First-principles data

[optPBE-vdW] tetragonal In2Cu2NiAgZr2 in P-4m2: atomic volume = 17.4 Å³/atom
[PBEsol] tetragonal LaBaS2Br in P4/nmm: atomic volume = 28.5 Å³/atom
[AM05] rhombohedral AuSbO2 in R-3m, under biaxial strain of -1% in the (0001) plane: atomic volume = 17.3 Å³/atom
[PBEsol] cubic NiTa7 in Pm-3: atomic volume = 17.1 Å³/atom